Simulation summary

[r2SCAN+rVV10] Mg14SnSe16 (I4/mmm): compression modulus = 62 GPa